BaAu2GeTe4 (I222) was studied in r2SCAN+SOC (remark: doubtful: the gap is so narrow that the bands may be inverted), where its conduction-band effective mass equals 0.36 m₀.